Computed values

According to PBEsol, the (11-20) surface plane of ScAlN2 [P3m1] (10.0 Å film) has an ionization energy of 4.31 eV.